First-principles data

We ran optB88-vdW on the (112̄0) surface of Ta₂NbCN₂ (P3m1) (7.4 Å thick film) and found that its calculated energy band gap is 0.00 eV.
When YSc₆InSiN₇ (P1) (large pair separation) is calculated with r²SCAN+D3(BJ)-ATM (remark: doubtful: it includes the strain energy of another functional's geometry), the energy change ΔE on forming the pair from isolated defects is -2.013 eV.
We ran mTASK on GdNbO₄ (gadolinium orthoniobate) (P2/c) and found that its largest on-site spin moment is 6.772 Bohr magnetons.
We ran r²SCAN on Y₂Au₂Si₃ (P2₁/m) and found that its length of lattice vector a is 4.281 angstrom, its unit cell dimension b is 6.892 angstrom and its lattice parameter c is 9.283 angstrom.
We ran rVV10 on a 2D slab of BiTe₂Br₄ (P1̄) (2-layer) and found that its conduction band minimum below the vacuum level is 5.67 eV.
When the (010) surface of ordered InP₀.₈Sb₀.₂ (Cm) (8.5 Å thick film) is calculated with MS-B86bl, the valence band maximum below the vacuum level is 5.03 eV.
We ran r²SCAN on TaTcIrAl (F-43m) and found that its ΔE_f is -0.82 eV atom⁻¹.
We ran r²SCAN on La substituting for Y (14-fold site) in MgY4Zn2Al (R-3m) (1 in 16) and found that its electronic density of states near the Fermi level (within about 0.4 eV) is 0.778 states/eV per atom.
We ran DSH on substitutional vanadium on the Zr site (site 3 of 3) in HfZr₃S₆Se₂ (P2/m) (on 1 of 6 sublattice sites) (remark: doubtful: the moment doesn't fit the electron count, so bands are partly filled on this k-mesh) and found that its calculated maximum bandgap in the neighbourhood of the Fermi energy is 0.879 eV, its calculated energy separation between the highest filled and lowest empty states is 0.000 eV, its total magnetization of the cell is 2 Bohr magnetons and its largest on-site spin moment is 1.839 Bohr magnetons.
When the (010) surface of FrPbBi (Imm2) (14.3 Å film) is calculated with PET-MAD-S 1.6 (machine-learned potential), the specific surface energy is 0.18 J/m².
We ran PET-OMat-S+D3(BJ) (machine-learned potential) on MgZnPbMnO₆ (R3) and found that its atomic volume is 11.1 Å3/atom.
We ran r²SCAN+D3(BJ) on a 2D slab of CdCl₂ (cadmium dichloride) (R3̄m) (5-layer) and found that its cleavage energy is 0.21 J/m².